{"compound": "tetragonal Ge4 Pd3 Sr2 Zn1", "space_group": "P4̄m2", "system": "+0.5% strain applied along the [001] axis", "method": "HSE06", "computed Eg [eV]": 0.00}